DFT results

With r²SCAN+rVV10, we obtain for the Ba-Pt-Au compound Ba6Pt2Au [P-31m, No. 162] a nearest-neighbour Ba–Pt distance of 3.11 Å and a nearest-neighbour Ba–Au distance of 3.24 Å.
Calculations on HfZr [C2/m] with r²SCAN yield a nearest-neighbour Zr–Zr distance of 3.13 Å and a nearest-neighbour Hf–Hf distance of 3.14 Å.